Simulation summary

LaMnSbO₆ in #149
functional: vdW-DF-cx
remark: doubtful: it includes the strain energy of another functional's geometry
formation energy: -2.22 eV/atom

Sc₄Pt₂PdCu in #166, neutral palladium antisite on the platinum site (Pd_Pt), calculated in a cell of 32 atoms
functional: HSE06 hybrid DFT
density of states within about 0.4 eV of the Fermi energy: 0.476 states/eV per atom

Ag₂CuSnSe₄ in #121, neutral copper antisite on the silver site (Cu_Ag), calculated in a cell of 32 atoms
functional: DFT-LDA
density of states within about 0.4 eV of the Fermi energy: 0.487 states/eV per atom

V3Mo2Ru in P4/mmm, (110) surface, 6.4 Å film
functional: r2SCAN+SOC
workfunction: 4.75 eV